At the r2SCAN+rVV10, against HSE06's band edges level, a Bi_Te center in AgMg2GaTe4 (#121) shows a defect's donor level, below the conduction-band bottom of 1.93 eV, a defect's acceptor level, above the valence-band top of 1.11 eV and a defect's deepest level, from the nearer band edge of 1.07 eV.